DFT results

| Formula | Space group | System | Functional | Remark | Result |
|---|---|---|---|---|---|
| amorphous In-Ga-Zn-O (In:Ga:Zn = 2:1:1) | - | O atom (bonded to 2 In and 1 Zn at 2.01 to 2.14 Å), defect-free, melt-quenched sample 6 | LAK on r²SCAN geometries | such values missed their lab check; a learned potential made the glass | NQCC C_Q for ¹⁷O -3.32 MHz |
| wurtzite AlN with 50% Sc on the cation sublattice | - | (0001) layer under equibiaxial strain of +1%, one Al24Sc24N48 special quasi-random cell, domain-wall-free polarity inversion through the h-BN-like layered structure | r²SCAN+rVV10 | - | ferroelectric polarization Ps along c, half of the total reversal 2P_s 66.8 μC/cm²; mean anion travel with respect to the cation sublattice 0.620 Å; anion effective charge Z_eff averaged over its displacement -3.20 e |
| amorphous InGaZnO4 (cooled at 270 K/ps) | - | Zn atom (neighbours O at 1.88, 1.96, 2.00 and 2.00 Å; nearest metal In at 3.07 Å; 2.68 Å from the defect) at interstitial H (charge 0; as H on metal; nearest metals Zn at 1.8 Å, Ga at 2.0 Å, Zn at 2.7 Å, In at 3.1 Å and Ga at 3.1 Å) | LAK on r²SCAN geometries | a learned potential made the glass; the structure isn't a minimum in HSE06; this form is never the stable one in HSE06 | s-like net spin within the atom's PAW radius -0.002 electrons; p contribution to the atom's net spin in its projector augmented-wave (PAW) sphere -0.002 electrons; d-orbital spin population in the atom's PAW sphere 0.001 electrons |
| polar orthorhombic (Pca21) Hf0.5Zr0.5O2 with Ti on 12.5% of the cation sites | - | stress-free, one quasi-random Hf14Zr14Ti4O64 cell, uniform polarization reversal through the tetragonal structure | LDA | the same calculation in r2SCAN+rVV10 missed its lab check; the tetragonal structure is distorted; real films switch at far lower fields | intrinsic Ec from the steepest slope of the path (forward) 10.1 MV/cm; intrinsic coercive field from the maximum slope of the switching path, backward 14.7 MV/cm |
| beta-Si3N4 | P63/m | C on Si's site next to O on N's site, charge -1, C1 symmetry, local vibrational mode: the highest of 2, mainly a stretch of N-C, in a phonon gap | r2SCAN | - | modal KE fraction (N neighbour, 1.54 Å from defect C) 0.37; fraction of the mode's kinetic energy localized on the defect's C atom 0.13; squared amplitude of the normalized mass-weighted eigenvector on a Si atom close to the defect 0.06; modal KE fraction (N neighbour, 1.52 Å from defect C) 0.06; modal KE fraction (N neighbour, 1.51 Å from defect C) 0.04; fraction of the mode's kinetic energy on a Si atom 1.95 Å from the defect's C atom 0.03 |
| Ga2O3 in the amorphous state | - | one H2 molecule, lowest-energy site in one cell, centered 2.41 Å from the nearest atom of the pristine glass, shortest contact H–O 2.16 Å | rev-vdW-DF2 on r²SCAN+rVV10 geometries | not checked against measurements; a learned potential made the glass; for the intact gas, which may also react with the glass | dissolution energy (referenced to the free gas, negative if favorable) 0.15 eV |
| CuAl2 | I4/mcm | free-standing 1.35 nm diameter [110] nanowire, 84 atoms per repeat, as Al56Cu28 | PBEsol on rescaled r²SCAN geometries | not checked against measurements | E − E_bulk per atom at 0 K 0.401 eV/atom; effective surface energy γ_eff at 0 K (excess energy per nominal area) 1.50 J/m^2 |
| 4H-SiC | - | Cr on the C site (CrC), 4H, C(k) site, charge state +1, 3 unpaired electrons, off-center Cr resembling an interstitial-vacancy pair, free-carrier scattering neglected, defect concentration 1×10²⁰ cm⁻³, directionally averaged | HSE06 (partly with r²SCAN force constants) + T-matrix and Boltzmann transport | the same calculation in r2SCAN missed its lab check on dopants that give free carriers; leaves out scattering by the defect's spin or reorientation; from a small supercell, whose images affect the defect strongly | lattice thermal conductivity at room temperature with defect scattering from the mass difference only 265 W/(m·K) |
| monoclinic HfO2 | P21/c | interstitial H next to interstitial N, net spin 1 μB at charge -1 and 0 μB at charge -2, in a metastable form at charge -2 | HSE06 + one-dimensional multiphonon theory | one charge is never the lowest (negative U); the same atoms are lower as another defect; the host also self-traps holes; from an extrapolated curve; other routes probably dominate; near or past the s-wave limit, so it only shows fast capture; depends on where the coupling is taken; such values missed their lab check badly, and real capture can be far faster | hole trapping cross-section at room temperature, direct multiphonon mechanism, trap charge -2 before capture 7e-17 cm²; hole trapping cross-section at 150 K, direct multiphonon mechanism, trap charge -2 before capture 2e-17 cm²; hole trapping cross-section at 450 K, direct multiphonon mechanism, trap charge -2 before capture 2.6e-16 cm²; direct multiphonon rate coefficient for hole capture at room temperature into the defect with initial charge q = -2 4.7e-10 cm³/s; activation energy of the hole capture cross section near 300 K for charge state -2 0.07 eV |
| clean (0001) surface of ruthenium | - | reaction Hf(NMe2)4 → C8H23HfN4* + H* (by C-H scission; Hf(NMe2)4 = tetrakis(dimethylamido)hafnium) at a full inhibitor layer of butanal (bound by butanal → C4H7O* + ½ H2; 3.8 per nm²), surface cell area 1.57 nm² | r²SCAN+rVV10 | - | C–H distance of the forming or breaking bond in the activated complex 1.79 Å; H–Ru distance of the forming or breaking bond in the activated complex 1.75 Å; C–Ru distance of the forming or breaking bond in the activated complex 3.38 Å |
| the aqueous cleavage of the Si-Si bond of SiH(SiH3)2-SiH3 (a cluster model of silicon) by water (helped by F⁻) | - | 3 further explicit waters, etchant at 1 mol/L, associative path | ωB97M-V/SMD//B3LYP-D4 | this method missed its lab check | Gibbs free energy change from the separated reactants to the product complex at 25 °C -28.1 kJ/mol |
| RuAl | Pm-3m | under uniaxial strain perpendicular to (110), in-plane lattice parameters fixed | r2SCAN | run without spin, though a magnetic state lies lower at the highest stress; past the first instability in r2SCAN | lowest phonon frequency at 18% tensile strain (small-supercell wavevectors, translational modes excluded, negative if imaginary) -0.88 THz; lowest phonon frequency at 21% tensile strain (small-supercell wavevectors, translational modes excluded, negative if imaginary) -1.94 THz |
| amorphous In-Zn oxide (In:Zn = 2:1) | - | Zn atom (bonded to 4 O; 3.80 Å from the defect) at an O vacancy holding one H (charge +1; as H on metal; the missing O was bonded to 3 In; nearest metals In at 2.0 Å, In at 2.1 Å, In at 2.8 Å, In at 3.3 Å and In at 3.7 Å) | HSE06 on r²SCAN geometries | such values missed their lab check; a learned potential made the glass | ⁶⁷Zn quadrupolar coupling constant C_Q 20.4 MHz |
| amorphous SiBCN (hydrogen content 8 at.%, cell composition Si28B24N54C8H10) | - | reaction B-N + NH3 → B-NH2 + H-N of one molecule with one B-N bond, single site chosen for a low-energy product: bond length 1.51 Å, B under attack bound to 3 N, departing N bound to 1 B and 2 Si with angles of 96° and 105° to that bond | r²SCAN on r²SCAN+rVV10 geometries | not checked against measurements; the glass is a bond-switching model; this glass's gap and easiest reactions may be those of defects | E(pre-reaction complex) − E(empty glass) − E(free molecule) -0.39 eV |
| amorphous SiO2 with 4.1 OH/nm² | - | reaction O-H* + MoCl5 → O-MoCl4* + HCl at a full inhibitor layer of tris(dimethylamino)(methyl)silane (bound by SiMe(NMe2)3 + H* → SiC5H15N2* + C2H7N; 1.4 per nm²), surface cell area 1.45 nm² | r²SCAN+rVV10 | not checked against measurements; one patch of a glass that a learned potential made; the slab has a lower form | reaction energy from the separated reactants to the separated products -0.21 eV |
| reaction Ti(CH3CH(CH3)O)2* + H* → Ti(CH3CH(CH3)O)* + CH3CH(CH3)OH* on N/Ti-terminated TiN(100) | - | - | r²SCAN+rVV10//rev-vdW-DF2 | the same calculation in rev-vdW-DF2 missed its lab check | activation energy relative to the separately adsorbed reactants 2.54 eV |